Simulation summary

At the r²SCAN level, tetragonal Sc7Ni2Ga [P42/nmc, no. 137] shows a volume of 20.0 Å³ per atom.

According to HSE, rhombohedral Li3Zr4Ni4In3Sn [R3m, no. 160] has a volume of 16.3 Å³ per atom.